Calculated properties

a-SiO2 with a Si-CH3 coverage of 4.1 nm⁻², reaction HfCl4 → HfCl3* + Cl*, 1.45 nm² cell by rev-vdW-DF2//r2SCAN+rVV10 (remark: r2SCAN+rVV10 missed its lab check on barriers; an unconfirmed saddle; may include the release of crowding strain; one patch of a glass that a learned potential made; the slab may have a lower form) -> activation barrier (from the adsorbed state) 1.77 eV, transition-state energy (relative to the separated reactants) 1.01 eV
Si(111), with one H on each top Si atom, etch step (*Si)SiF3 + HF(g) + H2O(g) → *SiH + H2O(g) + SiF4(g) (HF breaking the last Si-Si back bond, with H2O as the proton's relay; once the site has reacted with 2 HF), 1.15 nm² cell by HSE06-D3(BJ)//r2SCAN+rVV10 with a CCSD(T) cluster correction (remark: r2SCAN+rVV10 missed its lab check on barriers; a lower path may exist) -> activation barrier (from the adsorbed state) 1.31 eV, transition-state energy (relative to the separated reactants) 0.63 eV, reverse barrier (from the adsorbed products) 2.11 eV, overall barrier (largest rise from any state to a later one, desorption included) 1.39 eV